| Compound | Space group | Theory | MLFF Reuss bound on the bulk modulus at room temperature [GPa] |
|---|---|---|---|
| PbSb2O6-type strontium metaantimonate | #162 | PET-OMAD, Reuss's bound at 300 K (on a structure that the potential relaxed and DFT didn't) | 79 |
| tetragonal Ba₃Hf₂Ta₂O₁₂ | #115 | PET-OMAD, Reuss's bound at 300 K (on a structure that the potential relaxed and DFT didn't) | 173 |
| hexagonal Zr₄AsTe₃ | #187 | PET-OMat, Reuss's bound at 300 K (on a structure that the potential relaxed and DFT didn't) | 91 |
| defect chalcopyrite CdIn2Te4 | I-4 | a learned potential, Reuss's bound at 300 K, on a structure that the potential relaxed and DFT didn't | 29.8 |
| monoclinic IrBi₂ | #14 | PET-OMAD, Reuss's bound at 300 K (on a structure that the potential relaxed and DFT didn't) | 93 |
| rhombohedral CoGaAl₂O₆ | #146 | PET-OMAD, Reuss's bound at 300 K (on a structure that the potential relaxed and DFT didn't) | 228 |
| triclinic LuCuW₂O₈ | #2 | a learned potential, Reuss's bound at 300 K, on a structure that the potential relaxed and DFT didn't | 96.2 |
| tetragonal CsTi₂OTe₂ | #123 | a learned potential, Reuss's bound at 300 K, on a structure that the potential relaxed and DFT didn't | 43.5 |